Within r2SCAN+rVV10, isolated strontium atom on a free-standing hexagonal BN monolayer with a quadruple vacancy, formed by removing one B atom and the three atoms bonded to it (as adsorbed) is found to have a Sr Bader charge of 1.42 e, a Hirshfeld atomic spin moment, Sr of 0.36 μ_B, a total magnetisation of 2 μ_B and a shortest strontium–boron distance of 2.76 Å.